Calculated properties

| Compound | Case | Functional | Remark | C 1s BE (vs. E_vac of the adsorbate-free surface, one-point calibration to experiment) [eV] |
|---|---|---|---|---|
| silylated SiO₂ (α-cristobalite, (101) face) with 2.4 –OSi(CH₃)₃ and 2.4 residual OH per nm² | C atom (in a molecule with no bond to the surface; bonded to 3 H and C) of intact adsorbed EtCOOH, coverage 0.61 per nm² | PBEsol ΔSCF on r²SCAN+rVV10 geometries | its lab check passed, but had no case like this; one of several forms of this termination; at best metastable, as a reacted form is lower | 289.96 |